First-principles data

Formula  Symmetry  System  Theory  Result
monoclinic Ga5BAs6  Pm, no. 6  -  r2SCAN meta-GGA  mean nearest-neighbour distance 2.325 Å; lattice parameter a 6.780 Å; lattice constant b 3.907 Å; lattice constant c 9.576 Å; ∠(a, c) of the conventional cell 90.26 °; mean interatomic distance between gallium and its 4 nearest neighbouring atoms 2.436 Å
tetragonal Y5AsSb4(100) slab  I4/mmm, no. 139  6.4 Å thin film  r2SCAN meta-GGA  mean nearest-neighbour distance 2.981 Å; height difference between the highest and lowest nuclei in the film 4.686 Å; minimum interatomic distance 2.851 Å
Ti2Nb2C3  C2/m  (001) surface, 10.5 Å film  r2SCAN meta-GGA  mean nearest-neighbour distance 2.098 Å; height difference between the highest and lowest nuclei in the film 8.924 Å; minimum interatomic distance 2.034 Å
tetragonal Nb5W4Mo(110) slab  P4/mmm, no. 123  9.1 Å thin film  r2SCAN meta-GGA  mean nearest-neighbour distance 2.733 Å; height difference between the highest and lowest nuclei in the film 6.815 Å; minimum interatomic distance 2.705 Å
Zr3NbBi  -  film, in (001) orientation,, around 11 Å in thickness, indices relative to the ordered structure's axes, outermost Bi exchanged for As  DFT (PBEsol)  mean nearest-neighbour distance 2.760 Å; thickness t measured between outermost atomic centres 8.345 Å; shortest interatomic distance between a substituted site and the remainder of the film 2.694 Å
cubic TaRuFeAl(110) slab  F-43m, no. 216  12.7 Å thin film  r2SCAN meta-GGA  mean nearest-neighbour distance 2.550 Å; height difference between the highest and lowest nuclei in the film 10.86 Å; minimum interatomic distance 2.453 Å
Sc3Ru2Ir  -  film, in (10-10) orientation,, slab thickness ca. 8 Å, Miller indices {211} in the underlying cubic lattice, Co substitution at the outermost Ir positions  DFT (PBEsol)  mean nearest-neighbour distance 2.587 Å; thickness t measured between outermost atomic centres 6.372 Å; shortest interatomic distance between a substituted site and the remainder of the film 2.378 Å
chalcopyrite CuGaSe2  I-42d  (110) surface, 7.9 Å film  DFT (PBEsol)  mean nearest-neighbour distance 2.362 Å; height difference between the highest and lowest nuclei in the film 6.670 Å; minimum interatomic distance 2.309 Å
tetragonal Mg5PdAg4(110) slab  P4/mmm, no. 123  9.2 Å thin film  r2SCAN meta-GGA  mean nearest-neighbour distance 2.779 Å; height difference between the highest and lowest nuclei in the film 7.308 Å; minimum interatomic distance 2.620 Å
rhombohedral Sc4PtCu2Ga(10-10) slab  R-3m, no. 166  6.6 Å thin film  r2SCAN meta-GGA  mean nearest-neighbour distance 2.690 Å; height difference between the highest and lowest nuclei in the film 5.330 Å; minimum interatomic distance 2.528 Å
monoclinic AuBiO2(110) slab  P21/m, no. 11  9.2 Å thin film  r2SCAN meta-GGA  mean nearest-neighbour distance 2.036 Å; height difference between the highest and lowest nuclei in the film 9.206 Å; minimum interatomic distance 1.947 Å
Sc2HfCu  P4/mmm  (110) surface, 6.7 Å film  r2SCAN meta-GGA  mean nearest-neighbour distance 2.787 Å; height difference between the highest and lowest nuclei in the film 4.377 Å; minimum interatomic distance 2.674 Å
monoclinic La8AgSn2(100) slab  C2/m, no. 12  9.4 Å thin film  r2SCAN meta-GGA  mean nearest-neighbour distance 3.208 Å; height difference between the highest and lowest nuclei in the film 7.354 Å; minimum interatomic distance 3.146 Å
hexagonal Mn5Rh(10-10) slab  P-62m, no. 189  15.1 Å thin film  DFT (PBEsol)  mean nearest-neighbour distance 2.380 Å; height difference between the highest and lowest nuclei in the film 13.53 Å; minimum interatomic distance 2.199 Å
rhombohedral MgBe2Zn2S5(11-20) slab  R3m, no. 160  5.5 Å thin film  HSE06 hybrid DFT  mean nearest-neighbour distance 2.174 Å; height difference between the highest and lowest nuclei in the film 4.166 Å; minimum interatomic distance 2.009 Å
Ni2SnTe2  P63/mmc  sheet, 3 layers  r²SCAN+D3(BJ)  mean nearest-neighbour distance 2.545 Å; thickness t measured between outermost atomic centres 21.14 Å; average spacing between adjacent layers 7.981 Å